Q: What does AM05 give for V5Mo2 [I4/mmm] (at 5 GPa)?
A: The DOS within ~0.2 eV of E_F is 1.179 states/eV per atom.

Task: estimate the hybrid DFT (HSE06) result for ZnCu2Pd2 [No. 139] (on the lattice of Pd2Au2Zn).
Answer: DOS within ~0.2 eV of E_F 0.219 states/eV per atom

Task: estimate the r²SCAN+D3(BJ)+SOC result for Ta6WPt [I4/mmm].
Answer: DOS within ~0.2 eV of E_F 0.556 states/eV per atom

Q: What does PBEsol+D3(BJ) give for SrAg4As2 [No. 166]?
A: The DOS within ~0.2 eV of E_F is 0.121 states/eV per atom.

Q: What does DFT (r2SCAN) give for D022 TaNi3 [I4/mmm] (-3.6% biaxial strain in the (001) plane)?
A: The DOS within ~0.2 eV of E_F is 0.371 states/eV per atom, the average band velocity magnitude at E_F is 4.572 10⁵ m/s, the energy relative to the unstrained structure is 40.86 meV/atom and the average in-plane stress (σ_xx + σ_yy)/2 (tensile > 0) is -15.90 GPa.

Q: What does SOGGA give for AlWNb [No. 107]?
A: The DOS within ~0.2 eV of E_F is 0.501 states/eV per atom, the average band velocity magnitude at E_F is 3.907 10⁵ m/s, the direction-averaged Drude plasma frequency is 3.694 eV, the in-plane Drude plasma frequency is 3.482 eV, the ω_p ∥ c is 4.086 eV and the product of resistivity and electron mean free path, averaged over directions is 17.03 10⁻¹⁶ Ω m².

Task: estimate the DFT (r2SCAN) result for Pb4SiGe5 [No. 8].
Answer: DOS within ~0.2 eV of E_F 0.103 states/eV per atom

Q: What does BLYP give for Mo3WNbTa [No. 6]?
A: The DOS within ~0.2 eV of E_F is 0.532 states/eV per atom.

Task: estimate the PBEsol+SOC result for Al2LaGe2 [No. 164].
Answer: DOS within ~0.2 eV of E_F 0.384 states/eV per atom

Task: estimate the r²SCAN+D4 result for Ba2SrIn2 [P-3m1].
Answer: DOS within ~0.2 eV of E_F 0.640 states/eV per atom

Q: What does r²SCAN+rVV10 give for In3Ni2 [No. 164]?
A: The DOS within ~0.2 eV of E_F is 0.310 states/eV per atom.

Task: estimate the r²SCAN+D4+SOC result for phi-AgIn2 [I4/mcm] (-4.5% biaxial strain in the (110) plane, other dimensions held).
Answer: DOS within ~0.2 eV of E_F 0.343 states/eV per atom, energy relative to the unstrained structure 42.87 meV/atom and average in-plane stress (σ_xx + σ_yy)/2 (tensile > 0) -7.977 GPa

Task: estimate the DFT (PBEsol) result for Pd2Ti [No. 139].
Answer: DOS within ~0.2 eV of E_F 0.707 states/eV per atom and average band velocity magnitude at E_F 3.169 10⁵ m/s

Task: estimate the hybrid DFT (HSE06) result for ZnAg [R-3m] (on the lattice of AuAg).
Answer: DOS within ~0.2 eV of E_F 0.252 states/eV per atom and average band velocity magnitude at E_F 13.59 10⁵ m/s

Q: What does DFT (PBEsol) give for W3Cr5 [P4/mmm] (on the lattice of V3Cr5)?
A: The DOS within ~0.2 eV of E_F is 0.579 states/eV per atom.

Task: estimate the DFT (r2SCAN) result for Ru2AlNi [Pmm2].
Answer: DOS within ~0.2 eV of E_F 0.615 states/eV per atom, average band velocity magnitude at E_F 3.464 10⁵ m/s, direction-averaged Drude plasma frequency 4.346 eV and product of resistivity and electron mean free path, averaged over directions 11.40 10⁻¹⁶ Ω m²

Q: What does DFT (LDA) give for TaNbZr2N4 [No. 25]?
A: The DOS within ~0.2 eV of E_F is 0.421 states/eV per atom.

Q: What does optB88-vdW give for HfTa2AsP2 [No. 38]?
A: The DOS within ~0.2 eV of E_F is 0.682 states/eV per atom.

Task: estimate the WC result for GaZrCa [No. 129].
Answer: DOS within ~0.2 eV of E_F 0.855 states/eV per atom

Task: estimate the DFT (PBEsol) result for NiSc2Sb [No. 38] (on the lattice of Sc2NiAs).
Answer: DOS within ~0.2 eV of E_F 0.628 states/eV per atom and average band velocity magnitude at E_F 2.831 10⁵ m/s

Q: What does DFT (PBEsol) give for Ag2Mg2Ba [No. 139]?
A: The DOS within ~0.2 eV of E_F is 0.556 states/eV per atom, the G_VRH is 14.99 GPa, the Hill-averaged Young's modulus is 40.05 GPa, the elastic tensor component C11 is 52.91 GPa, the elastic tensor component C12 is 33.18 GPa and the elastic tensor component C13 is 33.49 GPa.

Task: estimate the HSE06+D3(BJ) result for ZrLu2N2 [No. 166].
Answer: DOS within ~0.2 eV of E_F 0.375 states/eV per atom

Q: What does HISS give for SnPdMgLi [No. 216]?
A: The DOS within ~0.2 eV of E_F is 0.221 states/eV per atom and the average band velocity magnitude at E_F is 11.84 10⁵ m/s.

Q: What does hybrid DFT (HSE06) give for dicobalt carbide [No. 58] (-1.5% biaxial strain in the (001) plane)?
A: The DOS within ~0.2 eV of E_F is 0.451 states/eV per atom, the energy relative to the unstrained structure is 6.022 meV/atom and the average in-plane stress (σ_xx + σ_yy)/2 (tensile > 0) is -7.512 GPa.

Task: estimate the SCAN result for PdMoNbZr [No. 216].
Answer: DOS within ~0.2 eV of E_F 0.793 states/eV per atom and average band velocity magnitude at E_F 3.733 10⁵ m/s

Q: What does DFT (LDA) give for Zn3PtBa [No. 107]?
A: The DOS within ~0.2 eV of E_F is 0.457 states/eV per atom.

Q: What does rVV10 give for AlZn2AuY4 [No. 166]?
A: The DOS within ~0.2 eV of E_F is 0.774 states/eV per atom.

Task: estimate the DFT (r2SCAN) result for AlNiZnHf [No. 216].
Answer: DOS within ~0.2 eV of E_F 0.346 states/eV per atom, average band velocity magnitude at E_F 6.464 10⁵ m/s, direction-averaged Drude plasma frequency 5.294 eV and product of resistivity and electron mean free path, averaged over directions 12.23 10⁻¹⁶ Ω m²

Task: estimate the sX-LDA result for PdTeSe [No. 31].
Answer: DOS within ~0.2 eV of E_F 0.380 states/eV per atom

Task: estimate the hybrid DFT (HSE06) result for Bi3AuCo [No. 11] (+2% biaxial strain in the (001) plane).
Answer: DOS within ~0.2 eV of E_F 0.368 states/eV per atom, energy relative to the unstrained structure 5.053 meV/atom and average in-plane stress (σ_xx + σ_yy)/2 (tensile > 0) 1.604 GPa

Q: What does DFT (PBEsol) give for Nb3V [No. 225]?
A: The DOS within ~0.2 eV of E_F is 1.544 states/eV per atom, the average band velocity magnitude at E_F is 4.513 10⁵ m/s, the direction-averaged Drude plasma frequency is 8.149 eV and the product of resistivity and electron mean free path, averaged over directions is 4.161 10⁻¹⁶ Ω m².

Q: What does HSE12s give for SnLiCo2 [No. 225] (on the lattice of Co2FeSn)?
A: The DOS within ~0.2 eV of E_F is 0.221 states/eV per atom, the spin polarization ratio near the Fermi energy is -11.41 % and the maximum atom-resolved spin moment is 1.956 Bohr magnetons.